Simulation summary

We ran r2SCAN+rVV10 shifted to the HSE06 gap on C12H16OSi (P2_1) and found that its index of refraction for 589 nm light polarized perpendicular to the bc-plane is 1.68, its b-axis refractive index at 589 nm is 1.69 and its index of refraction along c at a wavelength of 589 nm is 1.84.

We ran r2SCAN shifted to the HSE06 gap on TiCr3Na3Se8 (R-3m) and found that its refractive index for 589 nm light polarised normal to the c axis is 3.28 and its index of refraction along c at a wavelength of 589 nm is 3.02.

When PuMg2H7 (P41212) is calculated with r2SCAN shifted to the HSE06 gap, the refractive index for 589 nm light polarised normal to the c axis is 2.87 and the index of refraction along c at a wavelength of 589 nm is 2.86.

We ran r2SCAN shifted to the HSE06 gap on TiNaCs2OF5 (I4mm) and found that its refractive index for 589 nm light polarised normal to the c axis is 1.57 and its index of refraction along c at a wavelength of 589 nm is 1.69.

We ran r2SCAN+rVV10 shifted to the HSE06 gap on CeLi2Cs2Se4 (C2/m) and found that its index of refraction at 589 nm for light polarized 7° from the c-axis is 2.34, its RI at 589 nm (almost normal to the bc plane) is 2.69 and its b-axis refractive index at 589 nm is 2.75.

When Mo4Bi2LiRbO16 (C2/c) is calculated with r2SCAN shifted to the HSE06 gap + spin-orbit coupling, the b-axis refractive index at 589 nm is 2.28, the index of refraction at 589 nm for light polarized 16° from the c-axis is 2.29 and the n(589 nm) at 19° from the a axis is 2.36.

When potassium chromate(V) (K3CrO4) (Fmm2) is calculated with r2SCAN+U shifted to the HSE06 gap, the refractive index n along [100] at λ = 589 nm is 1.74, the b-axis refractive index at 589 nm is 1.78 and the index of refraction along c at a wavelength of 589 nm is 1.76.

We ran r2SCAN+rVV10 shifted to the HSE06 gap on Th(NO3)2(OH)2·2H2O (C2/c) and found that its refractive index at 589 nm for light polarized nearly perpendicular to the ab plane is 1.60, its b-axis refractive index at 589 nm is 1.77 and its n(589 nm) at 4° from the a axis is 1.79.

We ran r2SCAN shifted to the HSE06 gap on NiNa2SeS (Cmc2_1) and found that its refractive index n along [100] at λ = 589 nm is 2.97, its b-axis refractive index at 589 nm is 2.28 and its index of refraction along c at a wavelength of 589 nm is 2.45.

When ordered Hf0.5Ti0.5O2 (P-1) is calculated with r2SCAN shifted to the HSE06 gap, the index of refraction at 589 nm for light polarized 15° from the c-axis is 2.19, the refractive index at 589 nm in a direction 17° from the b axis is 2.24 and the n(589 nm) at 20° from the a axis is 2.32.

When Ca3Y2NpN6 (C2/m) is calculated with r2SCAN shifted to the HSE06 gap, the n(589 nm, E ⊥ ab) is 2.64, the b-axis refractive index at 589 nm is 2.78 and the refractive index n along [100] at λ = 589 nm is 2.78.

When YTlNa2Cl6 (R-3) is calculated with r2SCAN shifted to the HSE06 gap + spin-orbit coupling, the refractive index for 589 nm light polarised normal to the c axis is 1.76 and the index of refraction along c at a wavelength of 589 nm is 1.75.

When PuThBr6 (R-3) is calculated with r2SCAN+rVV10 shifted to the HSE06 gap, the refractive index for 589 nm light polarised normal to the c axis is 1.74 and the index of refraction along c at a wavelength of 589 nm is 1.95.

When YLa3O6 (R-3) is calculated with r2SCAN shifted to the HSE06 gap, the refractive index for 589 nm light polarised normal to the c axis is 1.97 and the index of refraction along c at a wavelength of 589 nm is 1.96.

We ran r2SCAN shifted to the HSE06 gap on copper(II) aluminate (CuAl2O4) (I4_1/amd) and found that its refractive index for 589 nm light polarised normal to the c axis is 1.96 and its index of refraction along c at a wavelength of 589 nm is 1.91.

We ran r2SCAN+U+rVV10 shifted to the HSE06 gap on NiKRbBr4 (P2_1/m) and found that its RI at 589 nm (almost normal to the bc plane) is 1.76, its b-axis refractive index at 589 nm is 1.77 and its index of refraction at 589 nm for light polarized 9° from the c-axis is 1.81.

When NpLa3Rb3S8 (R-3m) is calculated with r2SCAN+rVV10 shifted to the HSE06 gap, the refractive index for 589 nm light polarised normal to the c axis is 2.11 and the index of refraction along c at a wavelength of 589 nm is 1.97.

We ran r2SCAN shifted to the HSE06 gap on ordered Ge0.4375Si0.5625 (P1) and found that its index of refraction at 589 nm for light polarized 15° from the c-axis is 4.08, its n(589 nm) at 32° from the a axis is 4.10 and its refractive index at 589 nm in a direction 29° from the b axis is 4.10.

When AcCe2Rb3Se6 (C2/m) is calculated with r2SCAN+rVV10 shifted to the HSE06 gap, the n(589 nm, E ⊥ ab) is 2.01, the b-axis refractive index at 589 nm is 2.11 and the refractive index n along [100] at λ = 589 nm is 2.11.

When RbTaSiS5 (P-1) is calculated with r2SCAN+rVV10 shifted to the HSE06 gap, the n(589 nm) at 40° from the a axis is 2.62, the refractive index at 589 nm in a direction 20° from the b axis is 2.63 and the index of refraction at 589 nm for light polarized 35° from the c-axis is 2.82.

We ran r2SCAN shifted to the HSE06 gap on shirokshinite (Mg2NaKSi4O10F2) and found that its b-axis refractive index at 589 nm is 1.53, its n(589 nm) at 5° from the a axis is 1.53 and its refractive index at 589 nm for light polarized nearly perpendicular to the ab plane is 1.54.

We ran r2SCAN shifted to the HSE06 gap on Al2CdSiO6 (C2/c) and found that its n(589 nm) at 5° from the a axis is 1.69, its b-axis refractive index at 589 nm is 1.71 and its refractive index at 589 nm for light polarized nearly perpendicular to the ab plane is 1.73.

When Fr2AgCl5 (I4mm) is calculated with r2SCAN+rVV10 shifted to the HSE06 gap, the refractive index for 589 nm light polarised normal to the c axis is 1.02 and the index of refraction along c at a wavelength of 589 nm is 1.14.

We ran r2SCAN+rVV10 shifted to the HSE06 gap on CrKS3 (Immm) and found that its refractive index n along [100] at λ = 589 nm is 3.05, its b-axis refractive index at 589 nm is 2.45 and its index of refraction along c at a wavelength of 589 nm is 3.45.

We ran r2SCAN shifted to the HSE06 gap on β-copper(II) diphosphate and found that its n(589 nm) at 28° from the a axis is 1.65, its index of refraction at 589 nm for light polarized 48° from the c-axis is 1.83 and its b-axis refractive index at 589 nm is 1.87.

We ran r2SCAN shifted to the HSE06 gap on PuMgCaO6 (P-31c) and found that its refractive index for 589 nm light polarised normal to the c axis is 2.39 and its index of refraction along c at a wavelength of 589 nm is 2.32.

When C15H15Cl5Cu5N3S3 (Cm) is calculated with r2SCAN+rVV10 shifted to the HSE06 gap, the n(589 nm) at 52° from the a axis is 1.98, the index of refraction at 589 nm for light polarized 35° from the c-axis is 2.28 and the b-axis refractive index at 589 nm is 2.34.

When Na7O2I2Cl (I4/mmm) is calculated with r2SCAN shifted to the HSE06 gap, the refractive index for 589 nm light polarised normal to the c axis is 1.77 and the index of refraction along c at a wavelength of 589 nm is 1.78.

We ran r2SCAN shifted to the HSE06 gap + spin-orbit coupling on Th2SbON (I-4m2) and found that its refractive index for 589 nm light polarised normal to the c axis is 3.19 and its index of refraction along c at a wavelength of 589 nm is 3.69.

When magnesium selenate (MgSeO4) (I-4) is calculated with r2SCAN shifted to the HSE06 gap, the refractive index for 589 nm light polarised normal to the c axis is 1.51 and the index of refraction along c at a wavelength of 589 nm is 1.49.

When C16H14N8S2 (P2_1/c) is calculated with r2SCAN+rVV10 shifted to the HSE06 gap, the index of refraction at 589 nm for light polarized 5° from the c-axis is 1.68, the b-axis refractive index at 589 nm is 1.91 and the RI at 589 nm (almost normal to the bc plane) is 2.03.

When MnAc2RaS5 (I4/mcm) is calculated with r2SCAN+rVV10 shifted to the HSE06 gap, the refractive index for 589 nm light polarised normal to the c axis is 2.51 and the index of refraction along c at a wavelength of 589 nm is 2.55.